Simulation summary

Within r2SCAN+rVV10, a surface Hf atom (bonded to 7 O, and to Cl of the adsorbate; 3.3 Å below the adsorbate-free surface's top heavy atom) beside intact adsorbed SiMe2Cl2 on amorphous HfO2 with 6.7 OH per nm² (coverage 0.84 per nm²) (remark: one small patch, and a learned potential made the glass; at best metastable, as a reacted form is lower; a bond of the surface opens) is found to have a d_min(Hf–O) of 2.05 angstrom, a length of the longest hafnium–oxygen bond of 2.37 angstrom and a d(Hf–Cl_ads) of 2.97 angstrom.